{"formula": "amorphous In-Ga-O with In:Ga = 2:1", "case": "O atom (bonded to 3 In and 1 Ga; 3.66 Å from the defect) at an O vacancy (charge +2; the missing O was bonded to 2 In and 1 Ga; nearest metals In at 2.2 Å, In at 2.2 Å, Ga at 2.9 Å, In at 3.1 Å and Ga at 3.2 Å)", "xc": "LAK on r²SCAN geometries", "remark": "such values missed their lab check; a learned potential made the glass", "¹⁷O quadrupolar coupling constant C_Q [MHz]": -2.57}
{"formula": "In-Ga-Zn oxide (amorphous, 3:2:1 metal atomic ratio)", "case": "O atom (bonded to 1 In, 1 Ga and 1 Zn; 2.59 Å from the defect) at interstitial H (charge -1; as a hydroxyl; nearest metals Ga at 2.4 Å, In at 2.8 Å, Zn at 2.9 Å, Zn at 3.0 Å and Ga at 3.6 Å)", "xc": "DFT-r2SCAN", "remark": "such values missed their lab check; a learned potential made the glass; it may ionize in a larger cell; metals trap two of the electrons, and in HSE06 such forms are almost never as stable as charge +1; includes a lasting rearrangement of the glass", "¹⁷O quadrupolar coupling constant C_Q [MHz]": 4.53, "asymmetry parameter η of the electric field gradient tensor": 0.33}
{"formula": "amorphous In-Zn-O with In:Zn = 5:1", "case": "O atom (bonded to 3 In; to 4 In without the defect; 2.87 Å from the defect) at interstitial H (charge -1; as a hydroxyl; nearest metals In at 2.6 Å, In at 2.6 Å, In at 2.7 Å, Zn at 2.9 Å and In at 2.9 Å)", "xc": "LAK on r²SCAN geometries", "remark": "such values missed their lab check; a learned potential made the glass; it may ionize in a larger cell; metals trap two of the electrons, and in HSE06 such forms are almost never as stable as charge +1; includes a lasting rearrangement of the glass", "¹⁷O quadrupolar coupling constant C_Q [MHz]": 4.19}
{"formula": "amorphous Ga-Zn-O with Ga:Zn = 1:1", "case": "O atom (bonded to 2 Ga and 1 Zn at 1.84 to 1.93 Å), sample 7, generated by quenching, no defect introduced", "xc": "HSE06 on r²SCAN geometries", "remark": "such values missed their lab check; a learned potential made the glass", "¹⁷O quadrupolar coupling constant C_Q [MHz]": 4.71}
{"formula": "amorphous InGaZnO4 of low density (5.53 g/cm³)", "case": "O atom (bonded to 2 In, 1 Ga and 1 Zn; 2.95 Å from the defect) at an O vacancy with one H 2.7 Å away (charge -1; as H on metal; the missing O was bonded to 1 Ga and 2 Zn; the metals nearest to the vacant site are Ga at 1.4 Å, Zn at 1.8 Å, Ga at 2.9 Å, Zn at 3.4 Å and Ga at 3.7 Å)", "xc": "LAK on r²SCAN geometries", "remark": "such values missed their lab check; a learned potential made the glass; metals trap two of the electrons, and in HSE06 such forms are almost never as stable as charge +1; the sign means little, as η is near 1", "¹⁷O quadrupolar coupling constant C_Q [MHz]": -3.37}
{"formula": "amorphous In-Ga-Zn oxide (In:Ga:Zn = 2:3:1)", "case": "O atom (bonded to 1 In, 1 Ga and 1 Zn; 3.82 Å from the defect) at an O vacancy (charge 0; the missing O was bonded to 1 In and 2 Ga; nearest metals In at 1.6 Å, Ga at 1.8 Å, Ga at 2.1 Å, In at 2.9 Å and In at 3.6 Å)", "xc": "HSE06 on r²SCAN geometries", "remark": "such values missed their lab check; a learned potential made the glass", "¹⁷O quadrupolar coupling constant C_Q [MHz]": 4.90}
{"formula": "amorphous In-Zn-O with In:Zn = 1:2", "case": "O atom (bonded to 2 In and 2 Zn at 1.97 to 2.23 Å), sample 6, generated by quenching, no defect introduced", "xc": "HSE06 on r²SCAN geometries", "remark": "such values missed their lab check; a learned potential made the glass", "¹⁷O quadrupolar coupling constant C_Q [MHz]": 2.14}
{"formula": "In-Ga-Zn oxide (amorphous, 1:4:1 metal atomic ratio)", "case": "O atom (bonded to 3 Ga; to 3 Ga and 1 Zn without the defect; 1.74 Å from the defect) at interstitial H (charge +1; as a hydroxyl; nearest metals Zn at 2.5 Å, Ga at 2.6 Å, In at 2.6 Å, Ga at 2.8 Å and Ga at 2.8 Å)", "xc": "LAK on r²SCAN geometries", "remark": "such values missed their lab check; a learned potential made the glass; includes a lasting rearrangement of the glass", "¹⁷O quadrupolar coupling constant C_Q [MHz]": -3.79}